1. (331) pyrochlore La$_{2}$Hf$_{2}$O$_{7}$ surface: r2SCAN surface energy γ 1.32 J/m²
2. K$_{3}$AuO$_{2}$ (Ibam): r2SCAN ΔE$_{f}$ -1.12 eV per atom
3. Li₇Ti₁₂CuB₃₂Cl (R3m): r2SCAN volume per atom 9.9 Å^3/atom
4. Cu$_{3}$Sc$_{2}$AlO$_{6}$ (P6$_{3}$22): r2SCAN volume per atom 11.7 Å^3/atom
5. IrVO$_{4}$ (Cmcm): r2SCAN+U bulk modulus K 112 GPa
6. Zr$_{6}$Cu$_{3}$P$_{8}$ (R$\bar{3}$m): r2SCAN magnetic moment per atom 0.00 Bohr magnetons per atom
7. Ba2SrMgSi2O8 (P-3m1), (0001) surface: r2SCAN (remark: perhaps lowered by a distortion) surface energy γ 0.92 J/m²
8. Ca(OH)2 (P-3m1): r2SCAN+rVV10 magnetic moment per atom 0.00 Bohr magnetons per atom
9. CaHf$_{2}$N$_{2}$ (P3m1): r2SCAN volume per atom 15.2 Å^3/atom
10. enargite-type Cu$_{3}$PS$_{4}$: r2SCAN density 4.24 g/cm³, E$_{hull}$ (compound itself excluded from the hull) -63 meV per atom, cohesion energy 3.72 eV per atom
11. La3RuPt2In3 (P-6), (11-21) surface: r2SCAN r²SCAN adsorption energy E$_{ads}$ of molecularly adsorbed CH$_{4}$ -0.25 eV
12. Th$_{3}$MnSi$_{5}$ (Fdd2): r2SCAN density 7.99 g/cm³, E$_{hull}$ (compound itself excluded from the hull) 34 meV per atom, cohesion energy 5.57 eV per atom, electronic DOS g(E$_{F}$) 0.60 per eV per atom